First-principles data

At the r²SCAN+rVV10 level, Ru2InSb5 (Cmc21) shows a D_calc of 8.82 g/cm³, an energy relative to competing phases of 180 meV per atom, a cohesive energy per atom of 3.84 eV/atom and a total DOS at the Fermi energy of 0.51 per eV per atom.
According to r²SCAN+rVV10, monoclinic YC3N5 (P2_1/c) has a ΔEf of -0.60 eV/atom.
According to DFT-HSE06, monoclinic La2Tc3O9 (C2/c) has a calculated direct gap Eg^dir of 1.56 eV, a D_calc of 6.52 g/cm³ and an energy relative to competing phases of 46 meV per atom.
According to r²SCAN+U, monoclinic AlVSiBO6 (C2) has a volume per atom of 8.9 A^3/atom.
At the DFT-r2SCAN level, hexagonal Mg2RhAs (P6_3/mmc) shows a ΔEf of -0.53 eV/atom.
According to PET-OMat, harmonic, on a structure that the potential relaxed and DFT didn't, orthorhombic YPtCrO5 (P2_12_12_1) has a MLIP-predicted lowest ω_opt(Γ) (< 0 if imaginary) of 92 cm^-1, an ω_max(Γ) (MLIP, no LO-TO splitting) of 659 cm^-1, a lowest phonon frequency at cell-doubling wavevectors from a machine-learning potential (negative if imaginary) of 54 cm^-1, a largest imaginary phonon frequency from a machine-learning potential (given as negative, 0 if none) of 0 cm^-1, a highest phonon frequency from a machine-learned interatomic potential of 668 cm^-1 and a mean phonon frequency ⟨ω⟩ (MLIP) of 371 cm^-1.
According to DFT-r2SCAN, tetragonal WSi (P4/nmm) has a G of 182 GPa and a Young's modulus of elasticity of 442 GPa.
According to DFT-r2SCAN, orthorhombic Sc2Mn3Fe (112) (Cmcm) has a work function of 3.48 eV.
According to DFT-r2SCAN, monoclinic MnV11N6 (Cm) has a G of 142 GPa and a Young's modulus of elasticity of 361 GPa.
At the DFT-r2SCAN level, monoclinic Ag2Pd3Se4 (P2_1/c) shows a volume per atom of 19.5 A^3/atom.
At the DFT-r2SCAN level, hexagonal Ga2O3 (P6_3mc) shows a calculated direct gap Eg^dir of 2.67 eV. Measurements on Ga2O3 (β, C2/m) find a smallest direct gap of 4.9 eV (ARPES).
According to r²SCAN+rVV10, trigonal Cu2Ge2Te3 (P3_1) has a D_calc of 6.01 g/cm³, an energy relative to competing phases of 23 meV per atom, a cohesive energy per atom of 3.49 eV/atom and a total DOS at the Fermi energy of 0.06 per eV per atom.